DFT results

With r2SCAN, we obtain for MnTa2Se4 (manganese tantalum selenide) [C2/m] a nearest neighbours (Ta–Se) of 2.59 Å and a nearest neighbours (Mn–Se) of 2.61 Å.